First-principles data

Crystal	Space group	System	Theory	Result
Ta4GeP3	C2, no. 5	-	DFT-LDA	average DOS within approximately ±0.4 eV of the Fermi level 0.492 states/eV per atom
Ta5Pd	Cmmm	-	DFT-LDA	average DOS within approximately ±0.4 eV of the Fermi level 0.920 states/eV per atom
Ti2MoZr6N3	C2/m, no. 12	-1% [010] uniaxial strain	r2SCAN+rVV10	average DOS within approximately ±0.4 eV of the Fermi level 0.689 states/eV per atom; E_strain 0.821 meV/atom; stress along the uniaxial loading direction (positive for tension) -1.402 GPa
Ag3Y6Al2In	Immm, no. 71	-	vdW-DF2	average DOS within approximately ±0.4 eV of the Fermi level 0.810 states/eV per atom
GdCoSi3	Fmm2, no. 42	-	r²SCAN	average DOS within approximately ±0.4 eV of the Fermi level 0.296 states/eV per atom; spin polarization P close to the Fermi level 1.90 %; largest on-site spin moment 7.048 μ_B
Sr2Ni2In3Sn3	C2, no. 5	-	r²SCAN	average DOS within approximately ±0.4 eV of the Fermi level 0.406 states/eV per atom; Γ-point frequency of the computational cell's topmost phonon branch 227.6 1/cm; formation energy referenced to the I4mm phases of SrNiSn3 and SrNiIn3 -18.44 meV/atom
ZrMoN2	P-6, no. 174	-	r²SCAN	average DOS within approximately ±0.4 eV of the Fermi level 0.197 states/eV per atom
ZrRhSi	Pnma, no. 62	-	r²SCAN	average DOS within approximately ±0.4 eV of the Fermi level 0.607 states/eV per atom; shear modulus (VRH average) 104.1 GPa; VRH-averaged elastic modulus E 264.5 GPa; Poisson's ratio from the Hill-averaged bulk and shear moduli 0.270; polycrystalline longitudinal elastic wave velocity v_l 6.558 km/s; transverse acoustic velocity v_T in polycrystalline form 3.682 km/s